DFT results

Crystal; System; Functional; Remark; Result
AlClF2* on Al-terminated NiAl(100); -; optB88-vdW//rev-vdW-DF2; the same calculation in rev-vdW-DF2 missed its lab check; "Ead (negative = bound) -2.80 eV; formation energy taking Al(s), HCl(g), HF(g) and H2(g) as the reference states -6.61 eV"
cyclo-CH2CH2CH2CH2CH2CH2CH2CH2 adsorbed on Ir(100); -; optB88-vdW//rev-vdW-DF2; the same calculation in rev-vdW-DF2 missed its lab check; "Ead (negative = bound) -0.97 eV; E_f (vs. CH4(g), H2(g)) 4.49 eV"
NO on CH3-precovered Ru(0001) (5.9 CH3/nm²); simulation cell of 1.02 nm² in the surface plane; rev-vdW-DF2; this method missed its lab check on clean surfaces; "Ead (negative = bound) -2.85 eV; adsorption energy penalty vs. the clean surface (positive = weaker binding) 0.02 eV"
Al(CH3CH(CH2)CH3)I2 adsorbed on Al/Cu-terminated η2-CuAl(001) (axes b < c < a); -; r2SCAN+rVV10//rev-vdW-DF2; the same calculation in rev-vdW-DF2 missed its lab check; "Ead (negative = bound) -2.58 eV; formation energy taking Al(s), CH4(g), HI(g) and H2(g) as the reference states -1.73 eV"
SiH4 on CoSi(100) (Co/Si termination) precovered by N,N′-dimethylacetamidinate at 3.2 per nm²; 1.56 nm² cell, Me-amd: N,N'-dimethylacetamidinate; r2SCAN+rVV10//rev-vdW-DF2; "the same calculation in rev-vdW-DF2 missed its lab check on clean surfaces; it may split as it lands; the layer has a lower arrangement that the search missed; the slab's lower magnetic state isn't used"; Ead (negative = bound) -1.14 eV
CO2 adsorbed on bare Cu(100); coverage 0.99 per nm², intact; r2SCAN+rVV10 in VASP; this method missed its lab check; energy of adsorption, negative when adsorption is favorable -0.23 eV
Rh(C2H4)2(acetylacetonato) complex on Rh(111) pre-dosed with 7.6 O per nm²; 1.57 nm² cell, acac: acetylacetonate; rev-vdW-DF2; "this method missed its lab check on clean surfaces; the layer has a lower arrangement that the search missed"; Ead (negative = bound) -1.57 eV
Ti(CH3)Cl3 on Al-terminated Al3Ti(110) with a preadsorbed CH3CH(CH2)CH3 density of 3.6 × 10¹⁴ cm⁻²; simulation cell of 1.4 nm² in the surface plane; r2SCAN+rVV10//rev-vdW-DF2; the same calculation in rev-vdW-DF2 missed its lab check on clean surfaces; Ead (negative = bound) -0.55 eV
CoCp(CO)2 adsorbed on fluorinated rutile TiO2(110), with 5.2 terminal F and 5.2 bridging F per nm²; not dissociated, surface concentration 0.87E14 cm-2; rev-vdW-DF2//r2SCAN+rVV10; "not checked against measurements; the gap nearly closes, so it's sensitive to the cell and method; depends on the slab's thickness; the surface is metastable, as it has a lower form"; energy of adsorption, negative when adsorption is favorable -0.76 eV
EtOH adsorbed on α-cristobalite SiO2(101) with 4.9 Cl per nm²; not dissociated, surface concentration 0.61E14 cm-2; rev-vdW-DF2//r2SCAN+rVV10; not checked against measurements; energy of adsorption, negative when adsorption is favorable -0.37 eV
Si3H8 on Si-terminated CoSi2(111) with a preadsorbed PF3 density of 1.8 × 10¹⁴ cm⁻²; simulation cell of 1.12 nm² in the surface plane; rev-vdW-DF2; this method missed its lab check on clean surfaces; "Ead (negative = bound) -0.61 eV; adsorption energy penalty vs. the clean surface (positive = weaker binding) -0.09 eV"
N2H4 on NH-precovered Mo(321) (12.6 NH/nm²); simulation cell of 1.11 nm² in the surface plane; RPBE//rev-vdW-DF2; the same calculation in rev-vdW-DF2 missed its lab check on clean surfaces; "Ead (negative = bound) -0.25 eV; adsorption energy penalty vs. the clean surface (positive = weaker binding) 0.88 eV"
Al(N(CH3)2)3 adsorbed on Al/Sc-terminated Al3Sc(111) precovered with 6.9 Cl per nm²; simulation cell of 2.03 nm² in the surface plane; rev-vdW-DF2; "this method missed its lab check on clean surfaces; the layer rearranges into a higher form than its reference, and a lower one may exist"; "Ead (negative = bound) -1.15 eV; adsorption energy penalty vs. the clean surface (positive = weaker binding) 0.88 eV"
GeH4 on hydroxylated wz-ZnO(10-10) (3.0 terminal OH, 3.0 bridging OH, 3.0 H2O per nm²); not dissociated, surface concentration 0.75E14 cm-2; rev-vdW-DF2//r2SCAN+rVV10; not checked against measurements; energy of adsorption, negative when adsorption is favorable -0.24 eV
W(CO)6 adsorbed on a free monolayer of WSe2; coverage 0.66 per nm², intact; ωB97M-V//r2SCAN+rVV10; not checked against measurements; energy of adsorption, negative when adsorption is favorable -0.44 eV
W(CO)6 adsorbed on bare Pt(111); coverage 0.94 per nm², intact; vdW-DF2; "the same calculation in r2SCAN+rVV10 missed its lab check; at best metastable, as a reacted form is lower in r2SCAN+rVV10"; energy of adsorption, negative when adsorption is favorable -0.77 eV
iPrOH adsorbed on Si(100)-(2×1), with one F on each dimer atom; coverage 0.85 per nm², intact; HSE06-D3//r2SCAN+rVV10; not checked against measurements; energy of adsorption, negative when adsorption is favorable -0.55 eV
SiH2(NEt2)2 adsorbed on Ge(100)-(2×1), with one H on each dimer atom; not dissociated, surface concentration 0.39E14 cm-2; r2SCAN+rVV10; not checked against measurements; energy of adsorption, negative when adsorption is favorable -0.61 eV
CH2CHCCH adsorbed on Si/Ti-terminated Ti5Si3(0001); -; r2SCAN+rVV10//rev-vdW-DF2; "the same calculation in rev-vdW-DF2 missed its lab check; run without spin, with rev-vdW-DF2's change with spin added; the program warned about an electronic state"; "Ead (negative = bound) -4.95 eV; E_f (vs. CH4(g), H2(g)) 2.68 eV"
B2H6 on the (111) face of fluorinated bixbyite In2O3 with 3.4 bridging F/nm²; not dissociated, surface concentration 0.56E14 cm-2; rev-vdW-DF2//r2SCAN+rVV10; "not checked against measurements; at best metastable, as a reacted form is lower in r2SCAN+rVV10"; energy of adsorption, negative when adsorption is favorable -0.45 eV
Si2Cl6 adsorbed on Br-precovered (5.2 nm⁻²) Si-terminated NbSi2(10-12); simulation cell of 1.53 nm² in the surface plane; rev-vdW-DF2; "this method missed its lab check on clean surfaces; the surface itself rearranges"; "Ead (negative = bound) -0.55 eV; adsorption energy penalty vs. the clean surface (positive = weaker binding) -0.02 eV"
MoCl5* on hexagonal La2O3(0001) hydroxylated to 10.0 OH per nm²; not dissociated, surface concentration 0.83E14 cm-2; HSE06-D3//r2SCAN+rVV10; "not checked against measurements; one of several forms of this termination; the surface is metastable, as it has a lower form; a bond of the surface opens"; energy of adsorption, negative when adsorption is favorable -4.86 eV
HF on the Si-terminated tetragonal WSi2(112) surface at an initial F coverage of 16.9 atoms/nm²; simulation cell of 1.24 nm² in the surface plane; RPBE//rev-vdW-DF2; "the same calculation in rev-vdW-DF2 missed its lab check on clean surfaces; the surface itself rearranges; the layer has a lower arrangement that the search missed; may include a further rebuilding of the surface"; "Ead (negative = bound) -0.01 eV; adsorption energy penalty vs. the clean surface (positive = weaker binding) 0.07 eV"
HBr on the Al-terminated (110) surface of D0₂₃ ZrAl3; -; RPBE//rev-vdW-DF2; the same calculation in rev-vdW-DF2 missed its lab check; Ead (negative = bound) 0.00 eV
octafluorocyclobutane adsorbed on GaN(0001), with NH2 on three in four of the top Ga atoms and NH3 on the rest; not dissociated, surface concentration 0.95E14 cm-2; HSE06-D3//r2SCAN+rVV10; "not checked against measurements; the slab has an unscreened polarization field"; energy of adsorption, negative when adsorption is favorable -0.26 eV
Ti(CH3)2Cp2 adsorbed on Si-terminated C54-TiSi2(111) precovered with 5.5 I per nm²; 1.82 nm² cell; rev-vdW-DF2; "this method missed its lab check on clean surfaces; the surface itself rearranges"; "Ead (negative = bound) -0.57 eV; adsorption energy penalty vs. the clean surface (positive = weaker binding) 0.11 eV"
MoOBr3* on Si-terminated Mo5Si3(110); -; RPBE//rev-vdW-DF2; the same calculation in rev-vdW-DF2 missed its lab check; "Ead (negative = bound) -1.78 eV; formation energy taking Mo(s), HBr(g), H2O(g) and H2(g) as the reference states -2.70 eV"
aniline adsorbed on β-Si3N4(0001) with 6.0 Cl and 6.0 NH per nm²; not dissociated, surface concentration 0.67E14 cm-2; RPBE-D3//r2SCAN+rVV10; not checked against measurements; energy of adsorption, negative when adsorption is favorable -0.41 eV
HfCp(NMe2)3 adsorbed on amorphous HfO2 with 6.7 F per nm²; coverage 0.84 per nm², intact; r2SCAN+rVV10; "not checked against measurements; one small patch, and a learned potential made the glass; the surface is metastable, as it has a lower form"; energy of adsorption, negative when adsorption is favorable -2.39 eV
SiHCl3 on Si-terminated Mo3Si(110) with a preadsorbed CO density of 3.0 × 10¹⁴ cm⁻²; simulation cell of 1.35 nm² in the surface plane; RPBE//rev-vdW-DF2; the same calculation in rev-vdW-DF2 missed its lab check on clean surfaces; "Ead (negative = bound) 0.24 eV; adsorption energy penalty vs. the clean surface (positive = weaker binding) 0.04 eV"
NiCp(NO) adsorbed on Al-terminated Ni2Al3(10-11); -; RPBE//rev-vdW-DF2; "the same calculation in rev-vdW-DF2 missed its lab check; some starts fell apart, so it may be short-lived"; "Ead (negative = bound) -1.90 eV; formation energy (reference states: Ni(s), CH4(g), NH3(g), H2O(g), H2(g)) 7.69 eV"
Si3H8 on C6H6-precovered (1.8 nm⁻²) Si-terminated tetragonal MoSi2(112); simulation cell of 1.65 nm² in the surface plane; optB88-vdW//rev-vdW-DF2; the same calculation in rev-vdW-DF2 missed its lab check on clean surfaces; Ead (negative = bound) -0.84 eV